HSE06 on r2SCAN geometries gives an O atom (bonded to 2 Ga and 1 Zn at 1.84 to 1.93 Å) in amorphous InGaZnO4 (defect-free, quenched sample 2) (remark: such values missed their lab check; a learned potential made the glass) a ¹⁷O NMR quadrupolar coupling parameter C_Q of 4.26 MHz.